{"compound": "Fe2Zr3Si4", "space_group": "C2/m", "method": "DFT (LDA)", "density of states within about 0.2 eV of the Fermi level [states/eV per atom]": 0.526}
{"compound": "Fe-langasite Sr3Fe3Si2NbO14", "system": "Si-site B (B(Si)), on 1 of 6 sublattice sites", "method": "r2SCAN+rVV10", "remark": "not the ground state; doubtful: it includes the strain energy of another functional's geometry", "substitution energy [eV]": 3.64}
{"compound": "Cd8MgSnS2Te4Se4", "space_group": "P2/m", "method": "PET-OMat-S (machine-learned potential)", "formation energy [eV per atom]": -0.45}
{"compound": "TaWMo2", "space_group": "Imm2", "system": "neutral W on the Mo site (W(Mo)) (next to 2 Mo, 4 Ta and 2 W), cell size N_atoms = 36", "method": "hybrid DFT (HSE06)", "density of states within about 0.4 eV of the Fermi level [states/eV per atom]": 0.357}